ωB97M-V//r2SCAN+rVV10 gives the reaction O-H* + WF6 → O-WF5* + HF (first ligand exchange) on hydroxylated bixbyite In2O3(111) with 3.4 bridging OH/nm² (1.78 nm² surface cell) (remark: r2SCAN+rVV10 missed its lab check on barriers; other bonds change too) a ΔE‡ (from the adsorbed state) of 1.02 eV, an energy of the transition state above the separated reactants of -1.33 eV, a ΔE‡_rev (adsorbed products) of 0.74 eV and an overall kinetic barrier for reaction and desorption (largest cumulative climb between any state and a later one) of 1.21 eV.